DFT results

## zinc-blende gallium monophosphide, v(P)-Mg(Ga) pair, charge +1, spin 1/2, about C3v symmetry, nucleus: P with 4 Ga at 2.32 to 2.39 Å, 2.32 Å from the atom with the most spin, mean of 3 alike
PBEsol on HSE06 geometries results
remark: this charge is never the stable one; the isotropic part lacks core polarization; in a test radical the isotropic part was over 25% off the all-electron value
³¹P Fermi contact hyperfine constant: 1.37 MHz
³¹P anisotropic hyperfine coupling constant b (A∥ = a + 2b): 6.19 MHz